Calculated properties

wurtzite aluminium nitride in P6_3mc, substitutional Zr impurity at the Al site neighboring a substitutional Zr impurity at the Al site, charge +1, spin 1/2, about Cs symmetry, nucleus: N with 3 Al at 1.87 to 1.89 Å and 1 Zr at 2.09 Å, 2.09 Å from the atom with the most spin, mean of 2 alike / HSE06 / isotropic ¹⁴N hyperfine coupling a: 7.64 MHz / axial ¹⁴N hyperfine coupling b (A∥ = a + 2b): 1.71 MHz / quadrupole coupling eQVzz/h of ¹⁴N: -0.97 MHz / field-gradient asymmetry η: 0.13 / net spin on the atom (in its Voronoi cell): 0.034 electrons / net s spin on the atom (in its PAW sphere): 0.003 electrons